According to r2SCAN, a film, in (110) orientation, of Au (about 13 Å thick, with Pt for the outermost Au) has a WF of 5.1 eV.
According to MS2, a sheet of VCrBr6 has a WF of 5.9 eV.